Calculated properties

Task: estimate the r²SCAN+rVV10 result for Nb4BaNa2O8 (space group P63/mmc, no. 194).
Answer: modulus of elasticity in shear 71 GPa and modulus of elasticity in tension 186 GPa

Task: estimate the r2SCAN meta-GGA result for PrLiO2 (space group P21/c, no. 14).
Answer: modulus of elasticity in shear 61 GPa and modulus of elasticity in tension 155 GPa

Q: What does DFT (PBEsol) give for CaY2Sn (space group P4/mmm)?
A: The modulus of elasticity in shear is 29 GPa and the modulus of elasticity in tension is 72 GPa.

Task: estimate the r2SCAN meta-GGA result for CsCu2Se2 (space group I4/mmm).
Answer: modulus of elasticity in shear 19 GPa and modulus of elasticity in tension 49 GPa

Q: What does r2SCAN meta-GGA give for HfScB4 (space group P6/mmm, no. 191)?
A: The modulus of elasticity in shear is 231 GPa and the modulus of elasticity in tension is 515 GPa.

Task: estimate the r2SCAN meta-GGA result for MgCa2SrTe4 (space group R-3m, no. 166).
Answer: modulus of elasticity in shear 24 GPa and modulus of elasticity in tension 61 GPa

Task: estimate the r2SCAN meta-GGA result for Sr6V5ReO18 (space group P4/mmm).
Answer: modulus of elasticity in shear 111 GPa and modulus of elasticity in tension 278 GPa

Task: estimate the r2SCAN meta-GGA result for LaSr3Ge4O12 (space group Im-3m, no. 229).
Answer: modulus of elasticity in shear 118 GPa and modulus of elasticity in tension 293 GPa